Calculated properties

- SiH(NMe2)3 adsorbed on bare Pd(111), coverage 0.95 per nm², intact: r2SCAN+rVV10 (remark: partly dissociated, with a bond stretched by over 18%; at best metastable, as a reacted form is lower in r2SCAN+rVV10) shortest Si-Pd bond length between adsorbate and surface 2.31 Å, shortest N-Pd bond length between adsorbate and surface 2.08 Å, shortest H-Pd bond length between adsorbate and surface 1.93 Å, largest Si-N bond length change upon adsorption 0.316 Å, largest Si-H bond length change upon adsorption 0.080 Å, largest C-N bond length change upon adsorption 0.023 Å